DFT results

We ran r2SCAN on MgHf2TiN4 [Imma] and found that its Bader volume averaged over Mg sites is 4.6 Å3, its Bader volume averaged over Hf sites is 10.5 Å3, its Bader volume averaged over Ti sites is 8.4 Å3 and its Bader volume averaged over N sites is 13.1 Å3.